Formula & Theory & Remark & Formation energy ΔE$_f$ with respect to gaseous CH$_4$, H$_2$O, SiH$_4$ and H$_2$ [eV] \\
\hline
SiOCH(CH$_3$)$_2$ on (131)-oriented C54 TiSi$_2$ with a mixed Si/Ti terminating layer (crystal axes chosen so that a < b < c) & rev-vdW-DF2 & this method missed its lab check & -0.22 \\